r²SCAN gives substitutional tantalum on an zirconium site in a-Cu50Zr50 (mean over sites) (remark: this method missed its lab check; a learned potential made the glass; only 1 site gave a value; sites were chosen for an easy hop of the host's atom) a vacancy-mechanism activation energy referenced to Zr self-diffusion, ΔEm − Eb with Eb positive for attraction of 0.77 eV.

HSE predicts that In incorporated on the Al sublattice in alpha-alumina (R-3c, No. 167) (net spin 1 μB at charge +1 and 0 μB at charge 0) (remark: such energies were too low in their lab check) has a photon energy of vertical emission on electron capture at charge +1, if radiative of 6.47 eV and an E_abs for hole photoemission to the valence band from q = +1 (vertical) of 1.65 eV.

HSE predicts that substitutional Te adjacent to substitutional Te in diamond cubic silicon (Fd-3m, No. 227) (charge +1, spin 1/2, about C3v symmetry, nucleus: Si with 4 Si at 2.34 to 2.36 Å, 5.75 Å from the atom with the most spin, mean of 3 alike) (remark: probably depends on the cell's size) has a spin density integrated over the atom's Voronoi cell of 0.004 electrons, a net s-electron spin within the atom's projector augmented-wave sphere of 0.002 electrons and a Np↑ − Np↓ in the atom's PAW sphere of 0.001 electrons.

r²SCAN+rVV10 on r²SCAN geometries gives amorphous HfO2 with one added Ti atom (charge +4, Fermi level at mid-gap, mean over cells' lowest sites) (remark: not checked against measurements; a learned potential made the glass) a solution energy relative to bulk Ti of -3.49 eV and an incorporation energy relative to an isolated Ti atom of -8.36 eV.

LAK ΔSCF on r²SCAN geometries predicts that an O atom (bonded to 1 Mo at 1.93 Å and 1 Hf at 1.98 Å with an angle of 111°; 2.4 Å from the defect's centre; 2.0 Å into the monoclinic HfO2(010) from the electrode's outer plane) at interstitial H (4.1 Å into the monoclinic HfO2(010) from the electrode's outer plane) in a stack of Mo(110)/m-HfO2(010)/Mo(110) MIM structure with 5.6 added oxygen atoms per nm² (remark: atoms' shifts narrowly missed their lab check; one small model of the interface; includes a wider rearrangement of the stack; atoms move off their sites; the oxide's binding energies are probably too high) has an O 1s XPS peak position in binding energy (EF = 0, calibrated to one measured peak) of 529.43 eV.

r²SCAN gives an O atom (bonded to 2 In and 2 Zn; 3.13 Å from the defect) at an O vacancy with one H 2.4 Å away (charge -1; as H on metal; the missing O was bonded to 2 In and 2 Zn; the metals nearest to the vacant site are In at 1.8 Å, Zn at 2.2 Å, In at 2.4 Å, Zn at 2.4 Å and Zn at 3.5 Å) in amorphous In-Zn oxide (In:Zn = 1:2) (remark: such values missed their lab check; a learned potential made the glass; it may ionize in a larger cell; metals trap two of the electrons, and in HSE06 such forms are almost never as stable as charge +1) a nuclear quadrupole coupling constant C_Q of ¹⁷O of 2.05 MHz and an asymmetry parameter of the nuclear quadrupole interaction of 0.75.

HSE06 on r²SCAN geometries predicts that a Zn atom (bonded to 5 O; to 4 O without the defect; 3.38 Å from the defect) at an O vacancy (charge +2; the missing O was bonded to 2 Ga and 1 Zn; nearest metals Zn at 2.2 Å, Ga at 2.4 Å, Ga at 2.9 Å, Zn at 3.3 Å and Ga at 3.3 Å) in amorphous GaZnO_x (Ga/Zn = 5/1) (remark: such values missed their lab check; a learned potential made the glass; includes a lasting rearrangement of the glass) has a ⁶⁷Zn C_Q of 17.0 MHz.

optB88-vdW//rev-vdW-DF2 predicts that an overlayer of CN on Al-terminated NiAl(100) (1.0 nm² cell) (remark: not checked against measurements) has an average formation energy ΔE_form per adsorbed species at 1.0 adsorbates/nm², with gaseous CH4, NH3 and H2 as references of 1.31 eV, an average formation energy ΔE_form per adsorbed species at 3.0 adsorbates/nm², with gaseous CH4, NH3 and H2 as references of 1.50 eV, an average formation energy ΔE_form per adsorbed species at 4.0 adsorbates/nm², with gaseous CH4, NH3 and H2 as references of 1.58 eV, an average formation energy ΔE_form per adsorbed species at 6.0 adsorbates/nm², with gaseous CH4, NH3 and H2 as references of 1.67 eV, an average formation energy ΔE_form per adsorbed species at 7.0 adsorbates/nm², with gaseous CH4, NH3 and H2 as references of 1.75 eV and an average formation energy ΔE_form per adsorbed species at 8.0 adsorbates/nm², with gaseous CH4, NH3 and H2 as references of 1.85 eV.

harmonic transition-state theory on RPBE//rev-vdW-DF2 predicts that the reaction Al(CH3)2Cl* → Al(CH3)2* + Cl* on Al-terminated RuAl(100) precovered with 1.9 chd per nm² (1.61 nm² cell, chd: 1,3-cyclohexadiene) (remark: may be too fast, as any rise to the separated fragments isn't counted) has a log10 kf(200 °C) in s⁻¹ of 7.8, a log10 kf(300 °C) in s⁻¹ of 8.7, a log10 kf(400 °C) in s⁻¹ of 9.4 and a log10(reaction probability per collision from the gas) at 300 °C, site blocking by the layer ignored of -6.4.

r²SCAN predicts that an O atom (bonded to 4 In; 3.13 Å from the defect) at an O vacancy holding one H (charge +1; as H on metal; the missing O was bonded to 3 In; nearest metals In at 1.7 Å, In at 2.0 Å, In at 3.3 Å, Zn at 3.5 Å and In at 3.6 Å) in amorphous InZnO_x (In/Zn = 2/1) (remark: not checked against measurements; a learned potential made the glass; includes a lasting rearrangement of the glass; without the cell's charged background, about 0.2 eV higher per unit of positive charge; with the core hole its sign may differ) has an O 1s XPS binding energy shift (initial-state approximation) referenced to the mean of all O sites in the defect-free film of 0.09 eV and a change in the atom's initial-state O 1s binding energy on introducing the defect of -0.11 eV.

HSE gives Ga_Si near the SiO2/GaN polar-face interfaces (5.9 Å into the amorphous SiO2 from interface 1, the Ga face, (0001), of GaN against SiO2, at a site bonded to 4 O) (remark: one site in one model; this method missed its lab check) an a_iso (17O, atom with the most spin, q = 0) of -43.0 MHz.

LC-ωPBE-D3(BJ)/SMD//B3LYP-D4 predicts that the aqueous cleavage of the Si-O bond of SiF3-OTi(OH)3 (a cluster model of a silicate of Ti) by OH⁻ (3 further explicit waters, etchant at 1 mol/L, an alternative to the lowest path found, associative path) (remark: this method missed its lab check; the metal has fewer neighbors than in many solids, so may react far more easily than its film; the metal may hold too few waters; forms with a further bridge, which can be much lower, were left out) has an effective activation Gibbs energy at 25 °C (maximum rise above the lowest preceding minimum, reactants included) of 49.0 kJ/mol.